First-principles data

Q: What does r²SCAN+rVV10 give for the etch step (*O)SiF3 + HF(g) + NH3(g) → *OH + NH3(g) + SiF4(g) (HF breaking the last Si-O back bond, with NH3 as the proton's relay; once the site has reacted with 2 HF) on α-cristobalite SiO2(101) with 4.9 single silanols per nm² (1.63 nm² cell)?
A: The r(O–H) for the newly formed bond, product is 0.98 Å.